compound & system & method & remark & energy change of the reaction (products minus reactants) [eV] \\
\hline
near-interfacial V_O in an amorphous ZrO$_{2}$/Al$_{2}$O$_{3}$ bilayer, both layers amorphous & 1.9 Å into the amorphous Al2O3 from interface 1, total charge +2, reaction: H in the O vacancy + H on a nearby anion → the vacancy + H2 & HISS & one path at one site in one model; an end point may not be fully relaxed; the reactants have a lower arrangement; the products have a lower arrangement; not checked against measurements & 0.17 \\
near-interface As dangling bond backed by Al, Ga and In (one each) in an Al$_{2}$O$_{3}$ on As-terminated In$_{0.5}$Ga$_{0.5}$As(001) stack & 1.0 Å into the In0.5Ga0.5As from interface 2, the lower As-terminated (001) face of In0.5Ga0.5As against Al2O3, total charge 0, reaction: As-H + HCl → As-Cl + H2 & RPBE & one path at one site in one model; an end point may not be fully relaxed; the path dips below its end; not checked against measurements & -0.75 \\
O-vacancy defect near the Al-doped HfO$_{2}$/SiO$_{2}$/Si(001) interfaces & 0.2 Å into the amorphous HfO2 from interface 3, the second interface of SiO2 with HfO2, total charge +1, reaction: H in the O vacancy → the vacancy + H on a nearby anion & HSE06 hybrid DFT & one path at one site in one model; an end point may not be fully relaxed; the path dips below its end; the products have a lower arrangement; not checked against measurements & 1.63 \\
a Si dangling bond (backed by three Si) near the interface of HfO2 on Si(001) & 0.7 Å into the Si from interface 2, the lower (001) face of Si against HfO2, total charge 0, reaction: Si-F + H2O → Si-OH + HF & RPBE & one path at one site in one model; an end point may not be fully relaxed; the path dips below its start; the path dips below its end; not checked against measurements & 0.24 \\
near-interfacial oxygen vacancy in the SiO$_{2}$/GaN(1-100) system & 0.7 Å into the amorphous SiO2 from interface 1, total charge 0, reaction: the O vacancy + H2 → 2 H on its cations & RPBE & one path at one site in one model; an end point may not be fully relaxed; the path dips below its end; the end differs between HSE06 and r2SCAN; not checked against measurements & 1.10 \\
near-interfacial V_O in an amorphous La$_{2}$O$_{3}$/SiO$_{2}$ bilayer, both layers amorphous & 0.3 Å into the amorphous SiO2 from interface 1, total charge +2, reaction: H in the O vacancy + H on a nearby anion → the vacancy + H2 & HSE06 hybrid DFT & one path at one site in one model; the end was held apart, and is no minimum; the H2 is bound to the site; the reactants have a lower arrangement; not checked against measurements & 1.86 \\
unsaturated bond on a C atom bonded to three Si atoms, close to the interface of SiO$_{2}$ on the polar faces of 4H-SiC, model 3 & 0.8 Å into the 4H-SiC from interface 2, the C face, (000-1), of 4H-SiC against SiO2, total charge +1, reaction: C-H + H in a bond of the channel → bare C + H2 & r2SCAN meta-GGA & one path at one site in one model; the bonds that change differ from those named; a lower spin state wasn't relaxed; the same calculation in HSE06 missed its lab check & 1.75 \\
N vacancy near the interface of Si$_{3}$N$_{4}$ on polar Al$_{0.25}$Ga$_{0.75}$N surfaces & 5.3 Å into the amorphous Si3N4 from interface 2, the N face, (000-1), of Al0.25Ga0.75N against Si3N4, total charge +2, reaction: H in the N vacancy → the vacancy + H on a nearby anion & r2SCAN meta-GGA & one path at one site in one model; the products have a lower arrangement; not checked against measurements & 0.55 \\
a Ga dangling bond (backed by three N) near the interface of SiO2 on the polar faces of Al0.25Ga0.75N & 0.6 Å into the Al0.25Ga0.75N from interface 1, the metal face, (0001), of Al0.25Ga0.75N against SiO2, total charge 0, reaction: among the atoms of Ga-H + HF, a step that breaks Ga-H and F-H and forms Al-F and H-H & RPBE & one path at one site in one model; an end point may not be fully relaxed; the path dips below its start; not checked against measurements & -0.68 \\
Ge dangling bond back-bonded to two Ge and one O near the GeO$_{2}$/Ge(001) interface & 0.9 Å into the Ge from interface 1, total charge 0, reaction: among the atoms of Ge-Cl + H2O, a step that breaks Ge-Cl and O-H and forms Ge-O, Ge-Cl, Ge-O and O-H & RPBE & one path at one site in one model; may include a change elsewhere in the stack; not checked against measurements & -0.18 \\
near-interfacial V_O in an amorphous Al$_{2}$O$_{3}$/SiO$_{2}$ bilayer, both layers amorphous & 2.1 Å into the amorphous Al2O3 from interface 1, total charge 0, reaction: the O vacancy + H2 → 2 H on its cations & HISS & one path at one site in one model; not checked against measurements & -1.76 \\
a Si dangling bond (backed by two Si and one O) near the interface of Al2O3 on Si(001) & 0.6 Å into the Si from interface 2, the lower (001) face of Si against Al2O3, total charge 0, reaction: Si• + HF → Si-F + H & LC-ωPBE & one path at one site in one model; the released atom ends up bonded, not free; an end point may not be fully relaxed; the path dips below its start; not checked against measurements & -0.66 \\
undercoordinated Si atom (two bonds to O, one to Si, one dangling) near the boundary between SiO$_{2}$ and the (110) surface of Si$_{0.75}$Ge$_{0.25}$ strained to a Si substrate & 1.4 Å into the amorphous SiO2 from interface 1, total charge 0, reaction: Si-H + NH3 → Si-NH2 + H2 & HISS & one path at one site in one model; an end point may not be fully relaxed; the path dips below its start; not checked against measurements & -0.01 \\
regular Al-O bond near the interface of Al$_{2}$O$_{3}$ on 4H-SiC(0001) & 1.3 Å into the amorphous Al2O3 from interface 1, the Si face, (0001), of 4H-SiC against Al2O3, total charge 0, reaction: among the atoms of Al-O + HF, a step that breaks O-H and forms O-H & HSE06 hybrid DFT & one path at one site in one model; not checked against measurements & 0.39 \\
ordinary Al–O bond near the interface between the Al$_{2}$O$_{3}$ film and the In-terminated InAs(001) surface & 2.4 Å into the amorphous Al2O3 from interface 1, the upper cation-terminated (001) face of InAs against Al2O3, total charge 0, reaction: among the atoms of Al-O + H2, a step that breaks O-Al, O-Al, Al-O, Al-O, Al-O, Al-O and H-H and forms In-H, Al-O, Al-O, O-Al and O-H & r²SCAN+rVV10 & one path at one site in one model; not checked against measurements & 0.15 \\
oxygen vacancy near the SiO$_{2}$/Si(001) interface & 0.0 Å into the Si from interface 1, total charge 0, reaction: Si-Si + NH3 → Si-NH2 + H-Si & r²SCAN+rVV10 & one path at one site in one model; the bonds that change differ from those named; may include a change elsewhere in the stack; not checked against measurements & 0.60 \\